Computed values

When a C atom (in C5H7O2; bonded to O and 2 C; one of 2 alike) of reacted acetylacetone (enol) (split into C5H7O2 (on In) and H (on O)) on In2O3(111) (bixbyite, fluorinated, bridging F at 3.4 nm⁻²) (adsorbed at an areal density of 0.56/nm²) is calculated with r²SCAN+rVV10 (remark: other products may be lower), the d_C-O is 1.28 Å, the shortest C–C bond length is 1.40 Å, the longest C-C bond distance is 1.50 Å and the height above the topmost non-hydrogen atom of the adsorbate-free surface is 1.3 Å.

We ran DFT (r2SCAN) on a carbon dopant on an oxygen site neighboring a lanthanum dopant on a zirconium site in ordered Hf0.5Zr0.5O2 (Pc) (polar ortho. phase, Hf and Zr (001) planes stacked alternately, O site of coordination number 3, net charge 0, C1 defect symmetry) and found that its bond length r(C–O) in the defect centre is 1.443 Å and its total spin moment m_spin is 1 Bohr magnetons.